{"compound": "pyrochlore Lu2V2O7", "space_group": "Fd-3m", "system": "at 12 GPa", "method": "LDA+U", "magnetic moment per atom [μB per atom]": 0.2, "experiment": "Lu2V2O7 (pyrochlore, Fd-3m) at ambient pressure: saturation moment per atom 0.169 μB (4.2 K)"}
{"compound": "CdFeSn", "space_group": "P4/nmm", "method": "HSE06 hybrid DFT", "magnetic moment per atom [μB per atom]": 0.0}
{"compound": "MnCo", "space_group": "Pm-3m", "system": "(110) biaxial strain, ε = +2.4%", "method": "optB88-vdW", "magnetic moment per atom [μB per atom]": 2.0}
{"compound": "TiAgAu", "space_group": "I4mm", "method": "HSE06 hybrid DFT", "magnetic moment per atom [μB per atom]": 0.2}